- monoclinic BaBi6Sr (Cm): r2SCAN+rVV10 E_f -0.5 eV atom⁻¹
- trigonal C3Cl2Hf2Sc2 (P-3m1): r²SCAN E_f -1.5 eV atom⁻¹
- monoclinic As4Fe3Mn (Pm): r²SCAN E_f -0.2 eV atom⁻¹
- famatinite-type As4GaIn3: r²SCAN E_f -0.4 eV atom⁻¹